* ordered Cu₃Se₀.₅S₁.₅ (R3): MACE-MPA-0 (machine-learned potential) isotropic shear modulus μ (Hill approximation) 20.68 GPa, Young's modulus (Voigt–Reuss–Hill average) 55.53 GPa, highest Γ-point phonon frequency of the simulation cell 272.9 1/cm, E_mix (ref. Cu₃S₂ and Cu₃Se₂, both R32) 2.128 meV atom⁻¹, Poisson's ratio (Hill) 0.343, polycrystalline longitudinal elastic wave velocity v_l 3.881 km/s
* Te2As2Se (R-3m): rev-vdW-DF2 isotropic shear modulus μ (Hill approximation) 24.54 GPa, Young's modulus (Voigt–Reuss–Hill average) 60.65 GPa, elastic stiffness c11 99.44 GPa, elastic stiffness c12 22.33 GPa, elastic stiffness c13 23.15 GPa
* RbKTe (F-43m): WC isotropic shear modulus μ (Hill approximation) 6.19 GPa, Young's modulus (Voigt–Reuss–Hill average) 16.15 GPa, elastic stiffness c11 23.56 GPa, elastic stiffness c12 8.78 GPa, elastic stiffness c44 5.50 GPa
* InTlCuAgTe₄ (I-4): GGA-PBEsol isotropic shear modulus μ (Hill approximation) 15.54 GPa, Young's modulus (Voigt–Reuss–Hill average) 41.83 GPa, elastic stiffness c11 58.40 GPa, elastic stiffness c12 38.75 GPa, elastic stiffness c13 39.12 GPa, elastic stiffness c33 56.64 GPa
* Al₄MnTi₃Y₂C₂ (Fmmm): MACE-MPA-0 (machine-learned potential) (remark: not the ground state) isotropic shear modulus μ (Hill approximation) 64.21 GPa, Young's modulus (Voigt–Reuss–Hill average) 162.4 GPa, Poisson's ratio (Hill) 0.264, polycrystalline longitudinal elastic wave velocity v_l 6.856 km/s, shear sound speed (polycrystalline) 3.880 km/s, θ_D from the mean sound velocity 504.7 K
* As₄S₅ (P2₁): PET-OMAD-S+D3(BJ) (machine-learned potential) isotropic shear modulus μ (Hill approximation) 13.60 GPa, Young's modulus (Voigt–Reuss–Hill average) 33.31 GPa, Poisson's ratio (Hill) 0.225
* NbCa₂N₃ (C2/c): PET-OMat-S+D3(BJ) (machine-learned potential) isotropic shear modulus μ (Hill approximation) 51.02 GPa, Young's modulus (Voigt–Reuss–Hill average) 134.5 GPa, Poisson's ratio (Hill) 0.318, polycrystalline longitudinal elastic wave velocity v_l 7.008 km/s, shear sound speed (polycrystalline) 3.619 km/s, θ_D from the mean sound velocity 486.1 K
* ScHg₂CuTe₄ (Cm): MACE-MPA-0 (machine-learned potential) isotropic shear modulus μ (Hill approximation) 11.02 GPa, Young's modulus (Voigt–Reuss–Hill average) 29.93 GPa, Poisson's ratio (Hill) 0.358, polycrystalline longitudinal elastic wave velocity v_l 2.831 km/s, shear sound speed (polycrystalline) 1.332 km/s, θ_D from the mean sound velocity 137.7 K